With r2SCAN+rVV10, we obtain for wurtzite-structure AlN containing 16.7 at.% beryllium and 16.7 at.% tin relative to total cations (fully relaxed Al32Be8Sn8N48 supercell, one special quasi-random structure) (remark: this method missed its lab check) a kt² of 5.6 %. With r2SCAN+rVV10, we obtain for cation-deficient wurtzite Al0.75Sc0.25N with 2.08% of cation sites vacant to compensate O on 6.25% of anion sites ((0001) growth plane, -2% biaxial strain, disorder represented by a single quasi-random Al35Sc12N45O3 supercell) (remark: this method missed its lab check) a kt² of 7.9 %.